DFT results

Calculations on the vacancy–Sc complex (V_O–Sc_Zr) in monoclinic ZrO₂ (space group P2₁/c, no. 14) (charge +2, spin 1/2, on the O site with 3 Zr at a mean 2.09 Å, about C1 symmetry, nucleus: Zr with 7 O at 2.03 to 2.27 Å, 2.22 Å from the atom with the most spin) with DD-PBE0 on HSE06 geometries (remark: the isotropic part lacks core polarization) yield a ⁹¹Zr anisotropic hyperfine coupling constant b (A∥ = a + 2b) of -0.47 MHz.